When orthorhombic AlB3N4 (Imm2) (at 2 GPa) is calculated with PET-OMAD-S+D3(BJ) (machine-learned potential), the volume is 9.6 Å^3/atom.
When tetragonal barium iron tantalate (Ba2FeTaO6) (P4/mmm) is calculated with PBE, the density of states within about 0.2 eV of the Fermi energy is 0.240 states/eV per atom, the electron spin polarization in an energy window around EF is -54.92 % and the maximum local spin moment is 3.491 μ_B.